{"formula": "monoclinic Sn6As2TeSe3", "sg": "C2/m, no. 12", "xc": "r2SCAN+rVV10", "states at the Fermi level [per eV per atom]": 0.40}
{"formula": "tetragonal Ba2MgAg3In4", "sg": "P-4m2, no. 115", "xc": "r²SCAN", "interband ε2 (0.5 eV)": 55, "interband ε2 (0.75 eV)": 34, "interband ε2 (1 eV)": 27, "interband ε2 (1.25 eV)": 24, "interband ε2 (1.5 eV)": 19, "interband ε2 (2 eV)": 8.9}
{"formula": "orthorhombic Sc2ZrF11", "sg": "Ibam, no. 72", "xc": "r²SCAN", "mean Bader charge (Sc) [e]": 2.29, "mean Bader charge (Zr) [e]": 2.95, "mean Bader charge (F) [e]": -0.68}
{"formula": "tetragonal Y5Co2Sn", "sg": "I4/mcm, no. 140", "xc": "r²SCAN", "electrons per atom (filled shells, Sn 5p)": 3.3, "band centre from the Fermi level (filled shells, Sn 5p) [eV]": -2.17}
{"formula": "tetragonal SrRu2Al2B", "sg": "P4/mmm, no. 123", "xc": "r²SCAN", "absorption of a small sphere in water (400 to 700 nm) [μm²/μm³]": 16, "absorption of a small sphere in water (700 to 1350 nm) [μm²/μm³]": 11}
{"formula": "tetragonal ZrPdPtZn", "sg": "I-4m2, no. 119", "xc": "r²SCAN", "reflectance (450 nm) [%]": 50, "reflectance (550 nm) [%]": 52, "reflectance (633 nm) [%]": 52, "reflectance (650 nm) [%]": 52}
{"formula": "orthorhombic Ba5GeBi2", "sg": "Pnma, no. 62", "xc": "r2SCAN+rVV10", "mean Bader charge (Ba) [e]": 1.16, "mean Bader charge (Ge) [e]": -2.07, "mean Bader charge (Bi) [e]": -1.86}
{"formula": "Mg2Ir3Al9", "sg": "Cmcm", "xc": "r²SCAN", "electrons per atom (filled shells, Ir 5d)": 8.3, "band centre from the Fermi level (filled shells, Ir 5d) [eV]": -3.48, "electrons per atom (filled shells, Al 3p)": 2.3, "band centre from the Fermi level (filled shells, Al 3p) [eV]": -4.01}